First-principles data

Compound; Space group; Case; Theory; Energy in RPBE above the mixture of its competing phases [meV per atom]
WAl12; Im-3; compare: mixture; RPBE against the same mixture; -3
chromium(III) oxychloride; Pmmn; compare: mixture; RPBE against the same mixture; 8